We ran DD-r2SCAN on oxygen-site carbon in m-HfO2 (O site, CN = 4 (Hf), d_avg = 2.20 Å, M = 1 μB (q = +1), 0 μB (q = 0), metastable at q = +1) (remark: one charge is never the lowest (negative U)) and found that its transition level above valence band (+1/0) is 3.35 eV and its transition level below conduction band (+1/0) is 3.23 eV.

We ran r2SCAN with HSE06 band edges on Li on C's site in 4H-SiC (space group P63mc) (on the 2a site with 4 Si neighbours at a mean 1.89 Å) (remark: the host's gap may be too narrow) and found that its transition level above valence band (+2/+1) is 1.61 eV and its transition level below conduction band (+2/+1) is 1.53 eV.